{"formula": "trigonal RhLiCs2F6", "sg": "P-3m1", "xc": "PET-MAD-S 1.6 (machine-learned potential)", "heat of formation [eV/atom]": -2.68}
{"formula": "cubic ordered ScGa0.5Al0.5", "sg": "Fm-3m", "xc": "r2SCAN meta-GGA", "heat of formation [eV/atom]": -0.55}